YPtAs-type BaPtAs by r²SCAN → D_calc 8.66 g/cm3, decomposition energy (negative if stable) 23 meV atom⁻¹, cohesive energy (E_coh) 4.66 eV atom⁻¹, D(EF) 0.56 per eV per atom
orthorhombic BaCl2 (Pnma) by r2SCAN+rVV10 → D_calc 3.99 g/cm3, decomposition energy (negative if stable) -1479 meV atom⁻¹, cohesive energy (E_coh) 4.65 eV atom⁻¹; vs measured: density = 3.86 g/cm³ (anhydrous), cohesive energy = 1282 kJ/mol (298 K, enthalpy of atomisation at 298.15 K)
Hg(IO3)2 (P21, no. 4) by r2SCAN+D4 → D_calc 6.49 g/cm3, decomposition energy (negative if stable) -77 meV atom⁻¹
Tb2Mg3Ni2 (Cmmm, no. 65) by GGA-PBE → D_calc 5.52 g/cm3, decomposition energy (negative if stable) 0 meV atom⁻¹, D(EF) 0.69 per eV per atom
Cs2MnSnCl6 (Fm-3m, no. 225) by r2SCAN+U → D_calc 3.55 g/cm3, decomposition energy (negative if stable) 18 meV atom⁻¹
AgScP2S6 (P-31c, no. 163) by r2SCAN+rVV10 → D_calc 3.18 g/cm3, decomposition energy (negative if stable) -39 meV atom⁻¹, cohesive energy (E_coh) 4.08 eV atom⁻¹
PtAl2I2 (P-3m1, no. 164) by r2SCAN+rVV10 → D_calc 5.69 g/cm3, cohesive energy (E_coh) 3.87 eV atom⁻¹, D(EF) 0.179 per eV per atom
Rb2NaNiF6 (I4/mmm) by r2SCAN+U → D_calc 4.21 g/cm3, decomposition energy (negative if stable) -21 meV atom⁻¹
Eu2RuRh4B4 (Fmmm, no. 69) by r²SCAN → D_calc 9.33 g/cm3, decomposition energy (negative if stable) 3 meV atom⁻¹, cohesive energy (E_coh) 5.85 eV atom⁻¹, D(EF) 0.63 per eV per atom
CoFeO2(OH)2 (Fdd2, no. 43) by r2SCAN+U → D_calc 4.64 g/cm3
ScNiB2 (Pnma, no. 62) by GGA-PBE → D_calc 4.99 g/cm3, decomposition energy (negative if stable) 87 meV atom⁻¹, cohesive energy (E_coh) 5.95 eV atom⁻¹, D(EF) 0.50 per eV per atom
PbF2 (I-42m) by r2SCAN+rVV10 → D_calc 8.74 g/cm3, decomposition energy (negative if stable) 22 meV atom⁻¹, cohesive energy (E_coh) 4.19 eV atom⁻¹; vs measured: PbF2 (phase not stated): density = 8.24 g/cm³ (293 K, one of two values), cohesive energy = 3.51 eV per atom (heats of formation)
Na2LiNiSbO5 (P-1, no. 2) by r2SCAN+U → D_calc 4.88 g/cm3, decomposition energy (negative if stable) 22 meV atom⁻¹
RuInGa (Fdd2, no. 43) by r²SCAN → D_calc 9.71 g/cm3, decomposition energy (negative if stable) 156 meV atom⁻¹, cohesive energy (E_coh) 4.01 eV atom⁻¹
Ni7V2O11 (P-1) by r2SCAN+U → D_calc 5.82 g/cm3, decomposition energy (negative if stable) 71 meV atom⁻¹
BaCuNpS3 (Cmcm, no. 63) by r²SCAN → D_calc 6.11 g/cm3, cohesive energy (E_coh) 5.05 eV atom⁻¹
Li3Co2TaO6 (Fddd, no. 70) by r2SCAN+U → D_calc 6.17 g/cm3, decomposition energy (negative if stable) 7 meV atom⁻¹
LiPO2F2 (P-421m, no. 113) by r²SCAN → D_calc 2.26 g/cm3, decomposition energy (negative if stable) 2 meV atom⁻¹, cohesive energy (E_coh) 4.73 eV atom⁻¹
Al2SiO4F2 (Pnma) by r²SCAN → D_calc 3.56 g/cm3, decomposition energy (negative if stable) -46 meV atom⁻¹, cohesive energy (E_coh) 6.20 eV atom⁻¹; vs measured: density = 3.563 g/cm³ (topaz, orthorhombic, 299 K)
MnB2S4 (I-4, no. 82) by r²SCAN → D_calc 2.97 g/cm3, decomposition energy (negative if stable) 43 meV atom⁻¹, cohesive energy (E_coh) 4.55 eV atom⁻¹
NaLiNi2F6 (R3, no. 146) by r2SCAN+U → D_calc 3.97 g/cm3
Mn2AsCl (P4mm, no. 99) by r2SCAN+U+rVV10 → D_calc 4.25 g/cm3
Na2OsSbO6 (C2/m, no. 12) by r²SCAN → D_calc 6.71 g/cm3, decomposition energy (negative if stable) 85 meV atom⁻¹, cohesive energy (E_coh) 4.52 eV atom⁻¹
Cr2F5 (Cmmm, no. 65) by GGA-PBE → D_calc 3.11 g/cm3, decomposition energy (negative if stable) 65 meV atom⁻¹, cohesive energy (E_coh) 4.46 eV atom⁻¹
K3FeF6 (R-3) by r2SCAN+U → D_calc 2.87 g/cm3, decomposition energy (negative if stable) 6 meV atom⁻¹
MnVO4 (Cc, no. 9) by r2SCAN+U → D_calc 4.47 g/cm3
Cs2CuMnS4 (I-4, no. 82) by GGA-PBE → D_calc 3.78 g/cm3, decomposition energy (negative if stable) 44 meV atom⁻¹, cohesive energy (E_coh) 3.39 eV atom⁻¹
LuCmO3 (Pnma, no. 62) by r²SCAN → D_calc 11.09 g/cm3, decomposition energy (negative if stable) 23 meV atom⁻¹, cohesive energy (E_coh) 6.99 eV atom⁻¹
ScGa (Pm-3m, no. 221) by r²SCAN → D_calc 5.11 g/cm3, decomposition energy (negative if stable) 52 meV atom⁻¹, cohesive energy (E_coh) 4.07 eV atom⁻¹, D(EF) 0.39 per eV per atom
Tl2AuTaTe4 (I-42m) by r2SCAN+rVV10 → D_calc 8.67 g/cm3, decomposition energy (negative if stable) 38 meV atom⁻¹, cohesive energy (E_coh) 3.63 eV atom⁻¹
eta-AuSn4 (Ccce, no. 68) by GGA-PBE → D_calc 8.47 g/cm3, decomposition energy (negative if stable) 1 meV atom⁻¹, cohesive energy (E_coh) 3.22 eV atom⁻¹, D(EF) 0.49 per eV per atom; vs measured: AuSn4 (Aea2): density = 8.931 g/cm³ (297.8 K, specific gravity of alloy at this composition)
Re2TcO8Cl2 (P-1, no. 2) by r2SCAN+rVV10 → D_calc 4.97 g/cm3, cohesive energy (E_coh) 5.23 eV atom⁻¹